DFT results

amorphous 2:1:1 indium-gallium-zinc oxide, O atom (of those within 4 Å) whose 1s level changes most at an O vacancy (charge +2); r2SCAN with half a core hole (remark: such values missed their lab check; a learned potential made the glass; some sites aren't minima in HSE06; some sites include a lasting rearrangement of the glass); 1-sigma spread of the intensity-weighted mean energy of the O K-edge absorption over 34 sites: 0.31 eV; centre of gravity of the oxygen K-edge absorption spectrum in the range 528–548 eV (broadened by 1 eV, calibrated to the experimental ZnO peak), mean for the 4 sites with 2 In and 1 Ga nearest neighbours: 538.58 eV; spectral center of mass of the oxygen K-edge XAS within 528–548 eV, after 1 eV broadening and alignment to the measured ZnO peak, mean over the 4 oxygen sites whose bonded neighbors are 2 indium, 1 gallium and 1 zinc: 538.87 eV; centre of gravity of the oxygen K-edge absorption spectrum in the range 528–548 eV (broadened by 1 eV, calibrated to the experimental ZnO peak), mean for the 3 sites with 2 In and 2 Zn nearest neighbours: 538.50 eV; centre of gravity of the oxygen K-edge absorption spectrum in the range 528–548 eV (broadened by 1 eV, calibrated to the experimental ZnO peak), mean for the 3 sites with 3 In and 1 Ga nearest neighbours: 538.49 eV; spectral center of mass of the oxygen K-edge XAS within 528–548 eV, after 1 eV broadening and alignment to the measured ZnO peak, mean over the 6 oxygen sites whose bonded neighbors are 1 indium, 1 gallium and 1 zinc: 538.79 eV